Calculated properties

the gas-phase reaction WI2 → WI + I was studied in a collision-limit estimate on ωB97M(2)//PBE0-D3(BJ) (remark: not checked against measurements), where its upper limit of log10 k∞ (k∞ in s⁻¹) at 200 °C equals -19.1, its upper limit of log10 k∞ (k∞ in s⁻¹) at 300 °C equals -13.1 and its upper limit of log10 k∞ (k∞ in s⁻¹) at 400 °C equals -8.8.

Within a collision-limit estimate on CCSD(T)//PBE0-D3(BJ), the gas-phase reaction Fe(CO)4(CNMe) → Fe(CO)4 + CNMe (CNMe: methyl isocyanide) (remark: not checked against measurements; a ground state's spin is unsure; a large T1 diagnostic) is found to have an upper limit of log10 k∞ (k∞ in s⁻¹) at 200 °C of -4.7, an upper limit of log10 k∞ (k∞ in s⁻¹) at 300 °C of -0.5 and an upper limit of log10 k∞ (k∞ in s⁻¹) at 400 °C of 2.4.

the gas-phase reaction Si(OMe)3(acac) → Si(OMe)3 + acac (acac: acetylacetonato) was studied in a collision-limit estimate on CCSD(T)//PBE0-D3(BJ) (remark: not checked against measurements), where its upper limit of log10 k∞ (k∞ in s⁻¹) at 200 °C equals -25.5, its upper limit of log10 k∞ (k∞ in s⁻¹) at 300 °C equals -17.3 and its upper limit of log10 k∞ (k∞ in s⁻¹) at 400 °C equals -11.6.

the gas-phase reaction InEt2 → InEt + Et was studied in a collision-limit estimate on ωB97M(2)//PBE0-D3(BJ) (remark: not checked against measurements), where its upper limit of log10 k∞ (k∞ in s⁻¹) at 200 °C equals 8.1, its upper limit of log10 k∞ (k∞ in s⁻¹) at 300 °C equals 10.0 and its upper limit of log10 k∞ (k∞ in s⁻¹) at 400 °C equals 11.3.

Within a collision-limit estimate on r2SCAN-D4//PBE0-D3(BJ), the gas-phase reaction PbF → Pb + F (remark: not checked against measurements; spin-orbit coupling is treated only roughly) is found to have an upper limit of log10 k∞ (k∞ in s⁻¹) at 200 °C of -29.4, an upper limit of log10 k∞ (k∞ in s⁻¹) at 300 °C of -21.7 and an upper limit of log10 k∞ (k∞ in s⁻¹) at 400 °C of -16.4.

the gas-phase reaction Co(guan)2 → Co(guan) + guan (guan: N,N'-diisopropyl-2-dimethylamidoguanidinato) was studied in a collision-limit estimate on ωB97M(2)//PBE0-D3(BJ) (remark: not checked against measurements; a ground state's spin is unsure), where its upper limit of log10 k∞ (k∞ in s⁻¹) at 200 °C equals -22.9, its upper limit of log10 k∞ (k∞ in s⁻¹) at 300 °C equals -15.1 and its upper limit of log10 k∞ (k∞ in s⁻¹) at 400 °C equals -9.6.

Within a collision-limit estimate on PBE0-D3(BJ), the gas-phase reaction [GaF]2 → 2 GaF (remark: not checked against measurements) is found to have an upper limit of log10 k∞ (k∞ in s⁻¹) at 200 °C of 6.9, an upper limit of log10 k∞ (k∞ in s⁻¹) at 300 °C of 8.5 and an upper limit of log10 k∞ (k∞ in s⁻¹) at 400 °C of 9.7.

the gas-phase reaction HfCl2(NMe2)2 → HfCl2(NMe2) + NMe2 was studied in a collision-limit estimate on PBE0-D3(BJ) (remark: not checked against measurements), where its upper limit of log10 k∞ (k∞ in s⁻¹) at 200 °C equals -22.8, its upper limit of log10 k∞ (k∞ in s⁻¹) at 300 °C equals -15.5 and its upper limit of log10 k∞ (k∞ in s⁻¹) at 400 °C equals -10.4.

the gas-phase reaction GaCl2Br → GaCl2 + Br was studied in a collision-limit estimate on ωB97M(2)//PBE0-D3(BJ) (remark: not checked against measurements), where its upper limit of log10 k∞ (k∞ in s⁻¹) at 200 °C equals -21.7, its upper limit of log10 k∞ (k∞ in s⁻¹) at 300 °C equals -15.0 and its upper limit of log10 k∞ (k∞ in s⁻¹) at 400 °C equals -10.3.

the gas-phase reaction Ta(SiH3)Cl4 → TaCl4 + SiH3 was studied in a collision-limit estimate on CCSD(T)//PBE0-D3(BJ) (remark: not checked against measurements), where its upper limit of log10 k∞ (k∞ in s⁻¹) at 200 °C equals -2.8, its upper limit of log10 k∞ (k∞ in s⁻¹) at 300 °C equals 0.7 and its upper limit of log10 k∞ (k∞ in s⁻¹) at 400 °C equals 3.2.

Within a collision-limit estimate on ωB97M(2)//PBE0-D3(BJ), the gas-phase reaction AlHBr2 → AlBr2 + H (remark: not checked against measurements) is found to have an upper limit of log10 k∞ (k∞ in s⁻¹) at 200 °C of -21.5, an upper limit of log10 k∞ (k∞ in s⁻¹) at 300 °C of -14.8 and an upper limit of log10 k∞ (k∞ in s⁻¹) at 400 °C of -10.2.

the gas-phase reaction Zn(acac)2(PMe3) → Zn(acac)2 + PMe3 (acac: acetylacetonato) was studied in a collision-limit estimate on ωB97M-V//PBE0-D3(BJ) (remark: not checked against measurements), where its upper limit of log10 k∞ (k∞ in s⁻¹) at 200 °C equals 12.6.

Within a collision-limit estimate on r2SCAN-D4//PBE0-D3(BJ), the gas-phase reaction Ag(hfac)(py) → Ag(hfac) + pyridine (hfac: hexafluoroacetylacetonato, py: pyridine) (remark: not checked against measurements) is found to have an upper limit of log10 k∞ (k∞ in s⁻¹) at 200 °C of 4.0, an upper limit of log10 k∞ (k∞ in s⁻¹) at 300 °C of 6.6 and an upper limit of log10 k∞ (k∞ in s⁻¹) at 400 °C of 8.4.

Within a collision-limit estimate on ωB97M(2)//PBE0-D3(BJ), the gas-phase reaction Rh(C5Me5)(cod) → Rh(C5Me5) + cod (cod: 1,5-cyclooctadiene) (remark: not checked against measurements) is found to have an upper limit of log10 k∞ (k∞ in s⁻¹) at 200 °C of -25.4, an upper limit of log10 k∞ (k∞ in s⁻¹) at 300 °C of -17.2 and an upper limit of log10 k∞ (k∞ in s⁻¹) at 400 °C of -11.6.

Within a collision-limit estimate on ωB97M(2)//PBE0-D3(BJ), the gas-phase reaction Si(vinyl)(NMe2)3 → Si(NMe2)3 + vinyl (remark: not checked against measurements) is found to have an upper limit of log10 k∞ (k∞ in s⁻¹) at 200 °C of -27.3, an upper limit of log10 k∞ (k∞ in s⁻¹) at 300 °C of -19.1 and an upper limit of log10 k∞ (k∞ in s⁻¹) at 400 °C of -13.3.

Within a collision-limit estimate on ωB97M-V//PBE0-D3(BJ), the gas-phase reaction SiMe3(NC4H8) → SiMe3 + NC4H8 (NC4H8: pyrrolidino) (remark: not checked against measurements) is found to have an upper limit of log10 k∞ (k∞ in s⁻¹) at 200 °C of -24.5, an upper limit of log10 k∞ (k∞ in s⁻¹) at 300 °C of -16.7 and an upper limit of log10 k∞ (k∞ in s⁻¹) at 400 °C of -11.3.